DFT results

With r²SCAN+U, scaled to measurement, we obtain for magnesium indium nitride (MgIn₂N₂) (R3̄m) an Eem(Mn²⁺) from r²SCAN+U of 1.88 eV.

With r²SCAN+U, scaled to measurement, we obtain for β-NaFeO2-type zinc germanium dinitride an Eem(Mn²⁺) from r²SCAN+U of 2.20 eV.

With r²SCAN+U, scaled to measurement, we obtain for Ca₆SiO₈ (Fm3̄m) an Eem(Mn²⁺) from r²SCAN+U of 1.86 eV.

Calculations on MgSb₂O₄ (P4₂/mbc) with r²SCAN+U, scaled to measurement yield an Eem(Mn²⁺) from r²SCAN+U of 1.66 eV.